{"formula": "BaPd7ClF15", "sg": "R3, rhombohedral", "xc": "r²SCAN", "volume [Å³ per atom]": 14.0}
{"formula": "orthorhombic ZnSnN2", "sg": "Pna21", "xc": "r2SCAN+rVV10", "volume [Å³ per atom]": 13.4}
{"formula": "CsIr2Al9", "sg": "I41/amd, tetragonal", "xc": "r²SCAN", "volume [Å³ per atom]": 17.7}
{"formula": "CuBTe2", "sg": "P-3m1, trigonal", "xc": "HSE06+D3", "volume [Å³ per atom]": 21.2}